First-principles data

## Pt3S2Te3Se, sheet
HSE results
remark: doubtful: it includes the strain energy of another functional's geometry
mixing energy relative to isostructural Pt$_{3}$S$_{2}$Se$_{4}$ and Pt$_{3}$S$_{2}$Te$_{4}$ sheets: 9.488 meV atom⁻¹